DFT results

Calculations on a monoclinic Y₃Pt₂Ni(100) slab (P2₁/m) (film thickness 10.9 Å) with DFT-PBEsol yield an E_surf of 1.23 J/m^2. With DFT-HSE06, we obtain for a tetragonal ZrPbO₄(110) slab (I4₁md) (film thickness 12.3 Å) an E_surf of 1.06 J/m^2. With DFT-PBEsol, we obtain for a tetragonal Sc₅PSe₄(100) slab (I4/m) (film thickness 17.0 Å) an E_surf of 0.96 J/m^2. Calculations on an orthorhombic LaSc₂Ga₄(010) slab (Immm) (film thickness 8.3 Å) with SG4 (remark: doubtful: it includes the strain energy of another functional's geometry) yield an E_surf of 1.44 J/m^2. Calculations on a hexagonal La₃Pd₂NiSn₃(101̄0) slab (P6̄2m) (film thickness 13.1 Å) with SevenNet-0 (machine-learned potential) yield an E_surf of 0.85 J/m^2. Calculations on a monoclinic VTaO₄(001) slab (P2₁/c) (film thickness 7.5 Å) with DFT-HSE06 yield an E_surf of 1.49 J/m^2. With DFT-r2SCAN, we obtain for a tetragonal Ca₄GeS₅(100) slab (I4) (film thickness 13.3 Å) an E_surf of 0.58 J/m^2. With DFT-HSE06, we obtain for a rhombohedral KBiSSe(112̄0) slab (R3m) (film thickness 4.2 Å) an E_surf of 0.18 J/m^2. Calculations on a tetragonal In₂GaTe₃(100) slab (I4/mmm) (film thickness 8.6 Å) with DFT (LDA) (remark: doubtful: it includes the strain energy of another functional's geometry) yield an E_surf of 0.42 J/m^2. With r²SCAN+rVV10, we obtain for a cubic VMnFeGa(110) slab (F4̄3m) (film thickness 8.0 Å) (remark: doubtful: it includes the strain energy of another functional's geometry) an E_surf of 2.00 J/m^2. Calculations on a tetragonal V₂MoO₆(100) slab (P4₂/mnm) (film thickness 7.0 Å) with DFT-PBEsol (remark: doubtful) yield an E_surf of 0.94 J/m^2. With DFT-PBEsol, we obtain for a rhombohedral V₃Ru₃Ga₂(112̄0) slab (R3m) (film thickness 4.2 Å) an E_surf of 2.32 J/m^2. With WC, we obtain for an α-RhBi₂(010) slab (film thickness 10.2 Å) (remark: doubtful: it includes the strain energy of another functional's geometry) an E_surf of 0.91 J/m^2. Calculations on a tetragonal tantalum monophosphide(100) slab (I4₁md) (film thickness 8.3 Å) with DFT-HSE06 (remark: doubtful: it includes the strain energy of another functional's geometry) yield an E_surf of 3.14 J/m^2. With PET-OMat-S (machine-learned potential), we obtain for the (010) surface of CaY5Se6 (C2/m) (6.0 Å film) an E_surf of 0.86 J/m^2. With mBEEF, we obtain for the (110) surface of WMoAl2 (P4mm) (9.1 Å film) (remark: doubtful: it includes the strain energy of another functional's geometry) an E_surf of 1.99 J/m^2. With HISS, we obtain for the (110) surface of Cu2CdSiS2Se2 (Fmm2) (8.3 Å film) (remark: doubtful: it includes the strain energy of another functional's geometry) an E_surf of 0.76 J/m^2. With r²SCAN+rVV10, we obtain for a monoclinic CoCr₂Te₄(110) slab (C2/m) (film thickness 11.2 Å) (remark: doubtful: it includes the strain energy of another functional's geometry) an E_surf of 0.82 J/m^2. With DFT-r2SCAN, we obtain for a tetragonal GaAl₄Sb₅(100) slab (I4̄m2) (film thickness 8.7 Å) an E_surf of 0.63 J/m^2. With vdW-DF3-opt2, we obtain for a rhombohedral Ti₂Nb₂C₃N(112̄0) slab (R3̄m) (film thickness 7.7 Å) (remark: doubtful: it includes the strain energy of another functional's geometry) an E_surf of 3.45 J/m^2. With HSE12, we obtain for an orthorhombic CrIr₅(010) slab (Cmmm) (film thickness 11.4 Å) (remark: doubtful: it includes the strain energy of another functional's geometry) an E_surf of 3.28 J/m^2. Calculations on a tetragonal Ti₃MoGa₂(110) slab (P4/mmm) (film thickness 9.0 Å) with DFT-PBEsol yield an E_surf of 2.06 J/m^2. With DFT-PBEsol, we obtain for a monoclinic TaNbGe₄(110) slab (C2/m) (film thickness 9.4 Å) an E_surf of 1.88 J/m^2. With MS-PBEl, we obtain for a tetragonal TaAu₂Cu(110) slab (P4mm) (film thickness 4.1 Å) (remark: doubtful: it includes the strain energy of another functional's geometry) an E_surf of 1.61 J/m^2. With DFT (LDA), we obtain for a rhombohedral NaZrS₂(112̄0) slab (R3̄m) (film thickness 9.1 Å) (remark: doubtful: it includes the strain energy of another functional's geometry) an E_surf of 0.87 J/m^2. Calculations on a tetragonal MgLa₂(110) slab (P4/mmm) (film thickness 10.6 Å) with SG4 (remark: doubtful: it includes the strain energy of another functional's geometry) yield an E_surf of 0.84 J/m^2. Calculations on an orthorhombic TiNb₂Si₆(001) slab (C222) (film thickness 6.6 Å) with r²SCAN+SOC yield an E_surf of 2.35 J/m^2. Calculations on a tetragonal V₂CoPd(110) slab (P4/mmm) (film thickness 3.7 Å) with HSE12s (remark: doubtful: it includes the strain energy of another functional's geometry) yield an E_surf of 2.49 J/m^2. With DFT-PBEsol, we obtain for a tetragonal SrRhGe₃(100) slab (I4mm) (film thickness 4.4 Å) an E_surf of 1.01 J/m^2. Calculations on a cubic NaCaP(110) slab (F4̄3m) (film thickness 4.7 Å) with DFT-r2SCAN yield an E_surf of 0.61 J/m^2. With DFT-r2SCAN, we obtain for the (11-20) surface of NaYTl2Cl6 (R-3) (11.3 Å film) an E_surf of 0.29 J/m^2. Calculations on the (001) surface of SrMgAu (Pnma) (4.5 Å film) with DFT (LDA) (remark: doubtful: it includes the strain energy of another functional's geometry) yield an E_surf of 0.92 J/m^2.